DFT results

Within LDA, the (11-20) surface of InAlPAs (R3m) (8.1 Å film) is found to have an electron affinity of 4.3 eV. Within HSE06@PBE, the (110) surface of GeSiO4 (C2221) (10.0 Å film) is found to have an electron affinity of 3.8 eV. When SiO2 (amorphous) is measured, the electron affinity is 0.9 eV (298 K). α-cristobalite SiO$_2$ (001) (slab thickness = 5.3 Å) was studied in PBEsol, where its electron affinity equals 4.4 eV. Within vdW-DF, the (110) surface of Li3As (Fm-3m) (6.5 Å film) is found to have an electron affinity of 3.3 eV. MgZnSe$_2$ (11-20) (P3m1) (slab thickness = 8.2 Å) was studied in PBE0@PBE, where its electron affinity equals 3.0 eV. In the lab, InSb (F-43m) shows an electron affinity of 4.59 eV (300 K). Within r2SCAN, wurtzite InSb (11-20) (slab thickness = 9.2 Å) is found to have an electron affinity of 3.7 eV. Within r2SCAN, a free-standing 2D crystal of Sb$_2$STe$_2$ is found to have an electron affinity of 4.4 eV. Within PW91, the (11-20) surface of GaAlP2 (R3m) (5.8 Å film) is found to have an electron affinity of 5.1 eV. Within HSE06@PBE, CsGaS$_2$-mC16 (001) (slab thickness = 11.0 Å) is found to have an electron affinity of 2.3 eV. Within LDA, CdHgSSe (11-20) (R3m) (slab thickness = 4.2 Å) is found to have an electron affinity of 4.1 eV. ScAlO$_3$ (11-20) (R3m) (slab thickness = 11.2 Å) was studied in PBEsol, where its electron affinity equals 2.5 eV. AlSc$_2$N$_3$ (001) (I4/mmm) (slab thickness = 6.5 Å) was studied in r2SCAN, where its electron affinity equals 1.9 eV.